Simulation summary

When monoclinic ordered Sn$_{0.125}$Si$_{0.375}$Ge$_{0.5}$ (Cm, No. 8) (-0.8% isotropic strain within the (001) plane) is calculated with GFN1-xTB (tight binding), the energy relative to the unstrained cell is 1.343 meV/atom and the mean in-plane stress, positive in tension is -1.102 GPa. We ran MACE-MPA-0 (machine-learned potential) on trigonal CCrFeN (P3m1, No. 156) (under biaxial strain of -2.4% in the (0001) plane, other dimensions fixed) (remark: doubtful) and found that its energy relative to the unstrained cell is 21.97 meV/atom and its mean in-plane stress, positive in tension is -16.79 GPa. We ran Stillinger-Weber (force field) on orthorhombic CdHgTe$_{3}$Zn (Imm2, No. 44) (under biaxial strain of +3% in the (001) plane, other dimensions fixed) and found that its energy relative to the unstrained cell is 17.80 meV/atom and its mean in-plane stress, positive in tension is 2.827 GPa. We ran PBE+D3(BJ) on TaW2MoSe8 (Pmm2) (+2% biaxial strain in the (010) plane) and found that its longest distance from Se to its first shell of neighbours is 2.593 Å and its strain normal to the (010) plane is -0.668 %. We ran rev-vdW-DF2 on h-BN (+2% isotropic strain within the (0001) plane) and found that its mean electron effective mass is 0.52 electron masses. We ran PBEsol on trigonal CrLiOS (P3m1, No. 156) (remark: not the ground state) and found that its volume is 12 Å³ per atom. When NiAs-type AsTi (+0.8% isotropic strain within the (0001) plane) is calculated with PBEsol, the lowest optical phonon at the zone centre (negative if imaginary) is 189.7 cm⁻¹. When hexagonal BiFe$_{6}$Ga (P$\bar{6}$m2, No. 187) is calculated with LDA, the volume is 12 Å³ per atom. We ran PBEsol on PtCoO2 (R-3m) (at 1.5 GPa) (remark: doubtful) and found that its density of states within about 0.2 eV of the Fermi level is 0.190 states/eV per atom, its Drude plasma energy (along c) is 0.216 eV and its resistivity times mean free path, ρλ (along c) is 6071 10⁻¹⁶ Ω m². When trigonal ordered Cs$_{0.5}$K$_{0.5}$Br (P$\bar{3}$m1, No. 164) (+0.75% isotropic strain within the (0001) plane) is calculated with GW (G₀W₀@PBE), the calculated smallest direct gap is 6.659 eV. We ran optB88-vdW on monoclinic ordered Ta$_{0.5}$Nb$_{0.5}$W (C2/c, No. 15) and found that its volume is 17 Å³ per atom. We ran PBEsol on monoclinic Mo$_{5}$N$_{6}$W (C2/m, No. 12) and found that its lattice constant a is 14.71 Å, its lattice constant b is 2.827 Å, its lattice constant c is 5.658 Å, its density is 10.55 g/cm³, its mean distance to the nearest neighbour is 2.153 Å and its β of the conventional cell is 90.02 °. We ran PBE+D3(BJ) on trigonal MoSe$_{2}$Te$_{2}$W (P3m1, No. 156) (under 1 GPa pressure) and found that its volume is 21 Å³ per atom. We ran PBE on karelianite (O$_{3}$V$_{2}$) (under 2 GPa pressure) and found that its net magnetic moment is 0.4 μB per atom. When ZrO2 (P42/nmc) (+3.6% biaxial strain in the (001) plane) is calculated with PBE, the calculated smallest direct gap is 3.441 eV. In experiments on ZrO2 (tetragonal, P42/nmc), the smallest direct gap is 5.87 eV (film, nanostructure, 5 nm layers in Al2O3 nanolaminate, Al2O3 absorption subtracted, optical transmission and reflection). When CdI2-type HfSe$_{2}$ (+4.5% shear deformation between [11$\bar{2}$0] and [0001]) is calculated with optB88-vdW (remark: without LO-TO splitting), the highest zone-center phonon frequency is 218 cm⁻¹. When hexagonal MoSeTe (P$\bar{6}$m2, No. 187) is calculated with PW91, the mean electron effective mass is 0.71 electron masses. We ran SCAN on trigonal CGe$_{2}$ (P3m1, No. 156) (fixed Si$_{2}$C cell) and found that its density of states within about 0.4 eV of the Fermi level is 0.120 states/eV per atom. We ran WC on hexagonal AuMgP (P$\bar{6}$2m, No. 189) and found that its calculated band gap is 0.0 eV. When tetragonal CdMg$_{2}$O$_{4}$Zn (P4mm, No. 99) (+0.8% [110] uniaxial strain) is calculated with PW91, the energy relative to the unstrained cell is 0.346 meV/atom and the uniaxial stress, positive in tension is 1.268 GPa. We ran SevenNet-l3i5 (machine-learned potential) on orthorhombic O$_{6}$ScSn$_{2}$Ta (Pmm2, No. 25) (remark: without LO-TO splitting) and found that its highest zone-center phonon frequency is 706 cm⁻¹. We ran r2SCAN on tetragonal LaLiO$_{7}$V$_{2}$ (I$\bar{4}$m2, No. 119) (+3% [110] uniaxial strain, lateral dimensions fixed) and found that its energy relative to the unstrained cell is 8.185 meV/atom and its uniaxial stress, positive in tension is 7.440 GPa. We ran GLLB-SC on 2H-CSi (P6$_{3}$mc, No. 186) (wurtzite input cell) and found that its calculated smallest direct gap is 5.495 eV. As measured, CSi (cubic, F-43m) has a smallest direct gap of 6.0 eV (300 K). When willemite-II Si3N4 (I-43d) is calculated with GFN1-xTB (tight binding), the energy relative to the Fd-3m structure is 37.39 meV/atom.